First-principles data

1. SrAgTeBr (P4/nmm, no. 129), in the unit cell of SrAgTeCl: r2SCAN (remark: doubtful: two programs disagree under PBEsol) effective mass of electrons 0.23 m_0
2. CdGeGa2O5 (P3m1): r2SCAN+rVV10 effective mass of electrons 0.25 m_0
3. C28H24N2O4S4 (P-1, no. 2): r2SCAN+D3(BJ) (remark: doubtful) effective mass of electrons 2.21 m_0
4. chalcopyrite LiInSe2: PBEsol effective mass of electrons 0.21 m_0
5. K2TaNbO6 (Cm, no. 8), ε = +2% along [001], all other strain components zero: r2SCAN+D3(BJ)-ATM effective mass of electrons 0.68 m_0
6. ZnHgSi2P4 (I-4, no. 82): PBEsol (remark: doubtful) effective mass of electrons 0.30 m_0
7. Cs2AgBiCl6 double perovskite (Fm-3m), -2.25% biaxial strain in the (001) plane: SCAN+rVV10 effective mass of electrons 0.37 m_0
8. ScBr2I (C2/m, no. 12): rev-vdW-DF2 effective mass of electrons 1.17 m_0
9. Sc2Bi2Sb2Te9 (Cm, no. 8), at 1 GPa: r2SCAN+D3(BJ) effective mass of electrons 0.93 m_0
10. Sb2O3 (P63mc, no. 186), at 8 GPa: r2SCAN effective mass of electrons 0.39 m_0
11. SrHfF6 (R-3, no. 148): GAM effective mass of electrons 0.66 m_0
12. K2AuCuSe2 (C2/m, no. 12): PBEsol effective mass of electrons 0.33 m_0
13. RbK4CuAs2 (R-3m, no. 166): AK13 (remark: doubtful) effective mass of electrons 1.03 m_0
14. Sn3P4 (P-43m, no. 215): mBJ (remark: doubtful) effective mass of electrons 0.36 m_0
15. P2O3 (P21/m): r2SCAN+D3(BJ) effective mass of electrons 2.05 m_0
16. Rb2InGaAs2O (Cm, no. 8), at 4 GPa: WC (remark: doubtful) effective mass of electrons 0.15 m_0
17. YZnPSe (R-3m, no. 166): r2SCAN+D3(BJ) (remark: doubtful) effective mass of electrons 0.37 m_0
18. AgZnNbO4 (I-4), +1.5% biaxial strain in the (001) plane: HSE06 effective mass of electrons 0.62 m_0
19. MgAg2SiTe4 (I-42m): N12 effective mass of electrons 0.11 m_0
20. NaTaF6 (P42/mcm), +2.25% shear strain between [001] and [110]: r2SCAN (remark: doubtful) effective mass of electrons 6.40 m_0
21. AgAuB2S4 (I-4, no. 82): vdW-DF-cx effective mass of electrons 0.38 m_0
22. Kr (Fm-3m), at 4 GPa: rSCAN effective mass of electrons 0.38 m_0 [experimental value: Kr (solid, Fm-3m) at ambient pressure: electron mass = 0.5 m_e (from Wannier series of methyl iodide impurity, impurity absorption spectra)]
23. CdBAsO5 (P3121, no. 152): mBJ effective mass of electrons 0.45 m_0
24. ZnAlInS2Te2 (C2): r2SCAN (remark: doubtful) effective mass of electrons 0.26 m_0